DFT results

Sc$_{2}$Te (Immm) by r2SCAN meta-GGA → NN Sc–Sc separation 2.87 Å, minimum scandium–tellurium bond distance d$_{min}$ 2.96 Å